Calculated properties

Q: What does DFT (r2SCAN) give for monoclinic BiInO4 (C2/c)?
A: The mean bond length between the In site and its 8 nearest neighbours is 2.367 angstrom.